DFT results

Al2 N1 P1 [R3m, no. 160], biaxially strained by -2.4% in the (0001) plane | SCAN0 | calculated band gap 0.9 eV
ZrFe4Pd [F-43m] | PBEsol | density of states within about 0.2 eV of the Fermi level 0.973 states/eV per atom | spin polarisation near the Fermi level -20.97 % | largest spin moment on one atom 2.025 μB
CaAgZnAl2 [Imm2] | HSE06 | calculated band gap 0.0 eV
Be2Al2Si2P5N [P1], -3.6% uniaxial strain along [100] | r2SCAN | volume 16 Å³ per atom
Ni6 W1 Zn1 [P4/mmm, no. 123], biaxially strained by +1% in the (001) plane | PBEsol | volume 11 Å³ per atom
Cu1 Sb1 Si1 Te4 [I$\bar{4}$, no. 82] | r2SCAN (remark: without LO-TO splitting) | highest zone-center phonon 346 cm⁻¹
Mo3 N2 W1 [Pmm2, no. 25], +1% strain applied along the [001] axis | PBEsol (remark: without LO-TO splitting) | highest zone-center phonon 583 cm⁻¹
Au1 Ca1 Ni1 Si2 [I$\bar{4}$m2, no. 119] | MS-B86bl | density of states within about 0.2 eV of the Fermi level 0.506 states/eV per atom
Ga2 Hf1 Mg1 [P4/mmm, no. 123] | PBEsol | bulk modulus 94 GPa
delafossite CuGaO2 [R-3m] | HSE06 (remark: doubtful: it includes the strain energy of another functional's geometry) | energy relative to the P63/mmc structure -0.04 meV/atom
La2 Mg1 O6 Si1 [C2/m, no. 12] | PBEsol | bulk modulus 176 GPa
Hg1 Mn3 S2 Te2 [R3m, no. 160] | r2SCAN (remark: not the ground state) | density 5.135 g/cm³ | mean distance to the nearest neighbour 2.560 Å | lattice constant a 4.279 Å | mean distance from the Mn site to its 4 nearest neighbours 2.580 Å
At3 Ca5 P3 Sr1 [Cm, no. 8], external pressure of 6 GPa | PBEsol | calculated smallest direct gap 1.480 eV
Al3 In1 N5 Sc1 [R3m, no. 160], -1.2% strain applied along the [0001] axis | LDA | energy relative to the unstrained cell 1.761 meV/atom | uniaxial stress, positive in tension -3.934 GPa
InPOS3 [P1] | PBEsol | calculated band gap 2.3 eV
Al1 In2 Mg2 Rh1 [C2/m, no. 12] | r2SCAN | formation energy -0.3 eV per atom
Au1 Si2 Ti1 [P4/mmm, no. 123] | HSE06 (remark: without LO-TO splitting) | highest zone-center phonon 305 cm⁻¹
As1 Au1 [I4/mmm, no. 139], keeping the AuSb lattice | optB88-vdW | density of states within about 0.2 eV of the Fermi level 0.506 states/eV per atom | mean Fermi velocity 7.895 10⁵ m/s
NbAgCo3Ni [R3m] | PBEsol | energy of mixing from NbAgCo4 and NbAgNi4 in the F-43m structure 6.085 meV/atom | Poisson's ratio (Hill average) 0.297 | longitudinal speed of sound in a polycrystal 6.007 km/s | transverse speed of sound in a polycrystal 3.229 km/s | elastic Debye temperature 466.1 K
Pb6 Se1 Te5 [C2/m, no. 12] | HSE06 | calculated band gap 1.1 eV
La2 N1 Sc1 Sn1 [P4/mmm, no. 123] | PET-OMAD-S (machine-learned potential) | elastic constant C44 48.32 GPa | Poisson's ratio (Hill average) 0.312 | longitudinal speed of sound in a polycrystal 4.286 km/s | transverse speed of sound in a polycrystal 2.239 km/s | elastic Debye temperature 261.3 K
Ag1 Ir1 Sn4 [P4/mmm, no. 123] | PBEsol (remark: doubtful) | Drude plasma energy (along c) 5.925 eV
15R-ZnS [R3m, no. 160] | r2SCAN | lowest optical phonon at the zone centre (negative if imaginary) 49.55 cm⁻¹
BeAg2GeTe3Se [P1] | PBEsol | lowest optical phonon at the zone centre (negative if imaginary) 28.56 cm⁻¹